| compound | symmetry | case | theory | remark | result |
|---|---|---|---|---|---|
| bond scission in adsorbed SiClI₂ yielding SiClI* + I* on the Si/Ti-terminated (131) plane of the C54 polymorph of TiSi₂ (Miller indices for a < b < c) | - | - | harmonic transition-state theory on optB88-vdW//rev-vdW-DF2 | the same calculation in rev-vdW-DF2 missed its lab check on barriers | log10 of the forward rate constant in s⁻¹ (200 °C) 12.3; log10 of the forward rate constant in s⁻¹ (300 °C) 12.3; log10 of the forward rate constant in s⁻¹ (400 °C) 12.3; log10 of the backward rate constant in s⁻¹ (300 °C, per site at unit coverages) 3.0 |
| H_O in low-density a-InGaZnO₄ (5.53 g/cm³) | - | charge state 0, H bonded to Ga (1.58 Å) and In (2.13 Å), closest O 2.59 Å away from H | r2SCAN | a learned potential made the glass | Bader charge of H -0.43 e |
| elementary step Ir(cyclo[CCHCHCHCH])(ads) → Ir(ads) + cyclo[CCHCHCHCH](ads) on the Ir(211) surface | - | - | harmonic transition-state theory on optB88-vdW//rev-vdW-DF2 | the same calculation in rev-vdW-DF2 missed its lab check on barriers | log10 of the forward rate constant in s⁻¹ (200 °C) -0.9; log10 of the forward rate constant in s⁻¹ (300 °C) 1.6; log10 of the forward rate constant in s⁻¹ (400 °C) 3.4; log10 of the backward rate constant in s⁻¹ (300 °C, per site at unit coverages) 4.2 |
| Hf-doped rutile TiO₂ (1 Hf replacing Ti in 8 formula units) | - | (101)-oriented film, in-plane lattice parameters fixed to those of MoO₂, space group P1 | r2SCAN+rVV10 | not checked against measurements; for one orientation of the dopants | mean bond length of Ti 1.953 Å; shortest bond of Ti 1.856 Å; effective coordination number of Ti 5.4; largest displacement of Ti from its ideal site 0.23 Å; mean bond length of Hf 2.079 Å; shortest bond of Hf 2.052 Å |
| xenon–osmium neutral-atom pair in isolation | - | lowest state found, referenced to the free atoms | scalar-relativistic Hartree-Fock | not checked against measurements; lacks spin-orbit coupling, which matters here | interaction energy (3.25 Å apart) 0.449 eV |
| first intermediate in the aqueous cleavage of the Si-B bond of Si(OH)3-BH3⁻ (a cluster model of boron-doped silicon) by water | - | 3 further explicit waters, in pure water, direct path with no adduct; at this point: with the bond whole | B3LYP-D4/C-PCM | - | Si-B distance (bond to the leaving group) 2.161 Å |
| wurtzite-type Al₀.₆₇Sc₀.₃₃N with yttrium substituted on 8.33% of the cation sites | - | (0001) layer biaxially strained by -1%, one quasi-random Al₂₈Sc₁₆Y₄N₄₈ structure, one polar domain | r2SCAN | not checked against measurements | piezoelectric constant e33 2.20 C/m²; piezoelectric constant e31 -0.70 C/m²; piezoelectric constant e15 -0.34 C/m²; piezoelectric constant e31,f of a clamped film -2.01 C/m² |
| aluminum (110) surface, bare before adsorption, with 8.9 × 10¹⁴ Br atoms/cm² adsorbed | - | removal of one surface atom as AlBr2(g), 0.90 nm² slab cell | rev-vdW-DF2//r2SCAN+rVV10 | not checked against measurements; a rebuilt layer, which a real surface needn't reach; an upper bound | removal energy (at the easiest site found, with any ligands taken from the surface) 2.21 eV |
| amorphous indium gallium zinc oxide with an atomic ratio of In:Ga:Zn = 1:3:2 | - | O atom (of a hydroxyl; neighbours Ga at 2.01 Å (which has 5 O), Zn at 2.14 Å (4 O), In at 2.33 Å (6 O); H at 0.985 Å; 0.98 Å from the defect) at interstitial H (charge +1; as a hydroxyl; nearest metals Ga at 2.5 Å, Zn at 2.7 Å, In at 2.8 Å, Ga at 3.4 Å and Ga at 3.4 Å) | r2SCAN | such values missed their lab check; a learned potential made the glass | quadrupole coupling C_Q of ¹⁷O -5.05 MHz; field-gradient asymmetry η 0.32 |
| reaction Zn(iPr-amd)(C2H5)* → Zn(C2H5)* + iPr-amd* on Cu(111) | - | iPr-amd: N,N'-diisopropylacetamidinate | harmonic transition-state theory on RPBE//rev-vdW-DF2 | - | log10 of the backward rate constant in s⁻¹ (300 °C, per site at unit coverages) 6.7; log10 of the reaction probability per collision from the gas (300 °C) -15.7 |
| Si(100)-(2×1), with one F on each dimer atom | - | etch step (*Si)SiF3 + F(g) → *Si• + SiF4(g) (F• breaking the last Si-Si back bond; once the site has reacted with 2 F2; Ge in place of one of the site's Si neighbours), 1.18 nm² cell | rev-vdW-DF2//r2SCAN+rVV10 | not checked against measurements | reaction energy (from the separated reactants to the separated products) -4.43 eV |
| loss of one H atom from adsorbed CH₂NH₂ to the Al/Rh-terminated RhAl(110) surface, leaving CH₂NH* and H* | - | - | r2SCAN+rVV10//rev-vdW-DF2 | the same calculation in rev-vdW-DF2 missed its lab check | activation barrier from the adsorbed reactant 1.02 eV |
| antipolar o-ZrO₂ (Pbca) with 6.25% Gd cation substitution compensated by 1.56% vacancies on the O sublattice | - | in-plane lattice fixed to the polar phase's (111) plane at -3% biaxial strain, most stable orientation of this phase, one Zr₃₀Gd₂O₆₃ special quasirandom structure | PBEsol | not checked against measurements | shortest edge of the pseudocubic cell 5.007 Å; middle edge of the pseudocubic cell 5.065 Å; longest edge of the pseudocubic cell 5.205 Å |
| AlHCl⁻ + H dissociation channel of electron attachment to an isolated AlH₂Cl molecule | - | - | r2SCAN-D4//ωB97X-D3(BJ) | not checked against measurements | thermochemical threshold energy at 0 K 1.99 eV |
| bixbyite In2O3 | Ia-3 | Hf on In's site, C2-symmetric In site, charge +1, no free-carrier scattering, 1e20 defects/cm³ | r2SCAN + T-matrix and Boltzmann transport | this method missed its lab check on dopants that give free carriers; the defect's scattering is probably a little low | mean phonon-defect scattering rate (0.5 THz) 0.0068 ns⁻¹; mean phonon-defect scattering rate (1 THz) 0.12 ns⁻¹; mean phonon-defect scattering rate (1.5 THz) 0.70 ns⁻¹; mean phonon-defect scattering rate (2 THz) 2.7 ns⁻¹; mean phonon-defect scattering rate (3 THz) 16 ns⁻¹; mean phonon-defect scattering rate (4 THz) 25 ns⁻¹ |
| cassiterite (SnO₂) | - | vacant O site next to a vacant Sn site (Va_{O}–Va_{Sn}), q = -1, S = 1/2, approximately C1 symmetry | PBEsol on HSE06 geometries | - | net spin on all the O atoms 1.02 electrons; net spin on all the Sn atoms -0.02 electrons |